First-principles data

## SnGe6SeS4Te2 [Imm2]
hybrid DFT (HSE06) results
remark: doubtful: it includes the strain energy of another functional's geometry
energy of mixing from SnGe6Se5Te2 and SnGe6S5Te2 in the Imm2 structure: 6.964 meV/atom